DFT results

Crystal & Case & Theory & Result \\
\hline
fourth transition state in the aqueous cleavage of the Si-N bond of SiF3-NHSi(OH)3 (a cluster model of silicon nitride) by HF2⁻ & 3 further explicit waters, etchant at 1 mol/L, associative path; at this point: Si-N breaks and H transfer & ωB97M-V/SMD//B3LYP-D4 & Si–N(leaving group) Wiberg bond index 0.06; central Si atomic charge (IAO) 2.04 e; net atomic charge of the leaving N from IAO population analysis -1.04 e \\
transition state of the second step of aqueous silicon–nitrogen bond cleavage by HF in the silicon nitride model compound Si(OH)$_3$–NH$_2$ & 3 further explicit waters, etchant at 1 mol/L, associative path; at this point: Si-N breaks & ωB97M-V/SMD//B3LYP-D4 & Si–N(leaving group) Wiberg bond index 0.14; central Si atomic charge (IAO) 1.96 e; net atomic charge of the leaving N from IAO population analysis -0.83 e \\
first intermediate of Si-N bond cleavage by HF in the silicon nitride cluster model SiF$_3$-NHSiH$_3$ in water & 3 further explicit waters, etchant at 1 mol/L, associative path; at this point: adduct & ωB97M-V/SMD//B3LYP-D4 & Si–N(leaving group) Wiberg bond index 0.74; central Si atomic charge (IAO) 2.00 e; net atomic charge of the leaving N from IAO population analysis -1.19 e \\
fourth intermediate in the aqueous cleavage of the Si-N bond of Si(NH2)2F-NHSiH3 (a cluster model of silicon nitride) by F⁻ & 4 further explicit waters, etchant at 1 mol/L, associative path; at this point: adduct & ωB97M-V/SMD//B3LYP-D4 & Si–N(leaving group) Wiberg bond index 0.39; central Si atomic charge (IAO) 1.84 e; net atomic charge of the leaving N from IAO population analysis -0.93 e; Wiberg bond index (WBI) for the new Si-O bond 0.57 \\
third intermediate in the aqueous cleavage of the Si-N bond of Si(NH2)2F-NHSiH3 (a cluster model of silicon nitride) by F⁻ & 4 further explicit waters, etchant at 1 mol/L, associative path; at this point: adduct & ωB97M-V/SMD//B3LYP-D4 & Si–N(leaving group) Wiberg bond index 0.59; central Si atomic charge (IAO) 1.80 e; net atomic charge of the leaving N from IAO population analysis -1.16 e; Wiberg bond index (WBI) for the new Si-O bond 0.56 \\
second transition state in the aqueous cleavage of the Si-N bond of Si(OH)3-NHSiH3 (a cluster model of silicon nitride) by acid hydrolysis with H3O⁺ & 3 further explicit waters, etchant at 1 mol/L, associative path; at this point: H transfer & ωB97M-V/SMD//B3LYP-D4 & Si–N(leaving group) Wiberg bond index 0.43; central Si atomic charge (IAO) 1.86 e; net atomic charge of the leaving N from IAO population analysis -0.93 e \\
the third transition state in the aqueous cleavage of the Si-N bond of Si(NH2)3-NHSi(OH)3 (a cluster model of silicon nitride) by OH⁻ & 3 further explicit waters, etchant at 1 mol/L, associative path; at this point: 2 H transfers & ωB97M-V/SMD//B3LYP-D4 & Si–N(leaving group) Wiberg bond index 0.53; central Si atomic charge (IAO) 1.72 e; net atomic charge of the leaving N from IAO population analysis -1.06 e \\
the fifth intermediate in the aqueous cleavage of the Si-N bond of Si(NH2)2F-NHSiH3 (a cluster model of silicon nitride) by water (helped by H3PO4) & 3 further explicit waters, etchant at 1 mol/L, associative path; at this point: adduct & ωB97M-V/SMD//B3LYP-D4 & Si–N(leaving group) Wiberg bond index 0.82; central Si atomic charge (IAO) 1.84 e; net atomic charge of the leaving N from IAO population analysis -1.18 e; Wiberg bond index (WBI) for the new Si-O bond 0.75 \\
the fourth transition state in the aqueous cleavage of the Si-N bond of SiF3-NHSiH3 (a cluster model of silicon nitride) by H2PO4⁻ & 3 further explicit waters, etchant at 1 mol/L, associative path; at this point: Si-N breaks & ωB97M-V/SMD//B3LYP-D4 & Si–N(leaving group) Wiberg bond index 0.06; central Si atomic charge (IAO) 1.99 e; net atomic charge of the leaving N from IAO population analysis -1.02 e \\
the first intermediate in the aqueous cleavage of the Si-N bond of Si(NH2)(OH)2-NH2 (a cluster model of silicon nitride) by OH⁻ & 3 further explicit waters, etchant at 1 mol/L, associative path; at this point: adduct & ωB97M-V/SMD//B3LYP-D4 & Si–N(leaving group) Wiberg bond index 0.70; central Si atomic charge (IAO) 1.79 e; net atomic charge of the leaving N from IAO population analysis -1.00 e \\
first transition state (TS1) for breaking the Si-N bond of the Si3N4 model cluster Si(NHSiH$_3$)$_2$(NH$_2$)-NHSiH$_3$ with H$_3$PO$_4$ in water & 3 further explicit waters, etchant at 1 mol/L, associative path; at this point: Si-O forms & ωB97M-V/SMD//B3LYP-D4 & Si–N(leaving group) Wiberg bond index 0.77; central Si atomic charge (IAO) 1.73 e; net atomic charge of the leaving N from IAO population analysis -1.16 e; Si-O Wiberg bond order (forming bond) 0.21 \\
seventh intermediate in the aqueous cleavage of the Si-N bond of Si(NH2)3-N(CH3)SiH3 (a cluster model of SiCN) by water (helped by H3PO4) & 3 further explicit waters, etchant at 1 mol/L, associative path; at this point: adduct & ωB97M-V/SMD//B3LYP-D4 & Si–N(leaving group) Wiberg bond index 0.74; central Si atomic charge (IAO) 1.74 e; net atomic charge of the leaving N from IAO population analysis -1.02 e; Wiberg bond index (WBI) for the new Si-O bond 0.72 \\
second reaction intermediate for cleavage of the Si–N bond in Si(NH$_2$)$_2$F-NHSiH$_3$ (silicon nitride cluster model) by H$_2$F$_3$⁻ in aqueous solution & 3 further explicit waters, etchant at 1 mol/L, associative path; at this point: adduct & ωB97M-V/SMD//B3LYP-D4 & Si–N(leaving group) Wiberg bond index 0.83; central Si atomic charge (IAO) 1.89 e; net atomic charge of the leaving N from IAO population analysis -1.19 e \\
second transition state in the aqueous cleavage of the Si-N bond of SiF2-NH in the ring SiF2NH(SiH2NH)2 (a cluster model of silicon nitride) by acid hydrolysis with H3O⁺ & 3 further explicit waters, etchant at 1 mol/L, associative path; at this point: H transfer & ωB97M-V/SMD//B3LYP-D4 & Si–N(leaving group) Wiberg bond index 0.71; central Si atomic charge (IAO) 1.89 e; net atomic charge of the leaving N from IAO population analysis -1.18 e \\
fourth transition state in the aqueous cleavage of the Si-N bond of SiH(NH2)2-NHSiH3 (a cluster model of hydrogen-rich nitride or polysilazane) by HF2⁻ & 3 further explicit waters, etchant at 1 mol/L, associative path; at this point: Si-N breaks & ωB97M-V/SMD//B3LYP-D4 & Si–N(leaving group) Wiberg bond index 0.15; central Si atomic charge (IAO) 1.60 e; net atomic charge of the leaving N from IAO population analysis -0.98 e \\
second TS of aqueous Si–N bond scission by the HF/H$_3$O⁺ pair in Si(NH$_2$)$_3$-NHBH$_2$ (a molecular model of SiBN) & 3 further explicit waters, etchant at 1 mol/L, its parts already together, associative path; at this point: H transfer & ωB97M-V/SMD//B3LYP-D4 & Si–N(leaving group) Wiberg bond index 0.70; central Si atomic charge (IAO) 1.75 e; net atomic charge of the leaving N from IAO population analysis -0.95 e \\